First-principles data

When Sc_Al–Zr_Al in 2H-AlN (charge -1, spin 1, about Cs symmetry, nucleus: Al with 4 N at 1.87 to 1.88 Å, 2.89 Å from the atom with the most spin, mean of 2 alike) is calculated with PBEsol on HSE06 geometries (remark: the isotropic part lacks core polarization), the isotropic component of the aluminum-27 hyperfine interaction is 6.70 MHz and the ²⁷Al dipolar hyperfine coupling b (A_∥ = a_iso + 2b) is 0.81 MHz.

When Pb_Al in alpha-Al2O3 (charge 0, spin 1/2, about C3 symmetry, nucleus: Al with 6 O at 1.81 to 1.99 Å, 3.17 Å from the atom with the most spin, mean of 3 alike) is calculated with r²SCAN on HSE06 geometries (remark: the isotropic part lacks core polarization), the isotropic component of the aluminum-27 hyperfine interaction is -4.83 MHz and the ²⁷Al dipolar hyperfine coupling b (A_∥ = a_iso + 2b) is 0.35 MHz.

We ran DD-PBE0 on HSE06 geometries on Al_Zr–F_O in monoclinic ZrO2 (P21/c) (charge +1, spin 1/2, on the O site with 3 Zr at a mean 2.09 Å, about C1 symmetry, nucleus: Al with 5 O at 1.85 to 1.98 Å, part of the defect, 2.93 Å from the atom with the most spin) (remark: a lower, rearranged state exists; the isotropic part lacks core polarization) and found that its isotropic component of the aluminum-27 hyperfine interaction is -4.94 MHz and its ²⁷Al dipolar hyperfine coupling b (A_∥ = a_iso + 2b) is 0.47 MHz.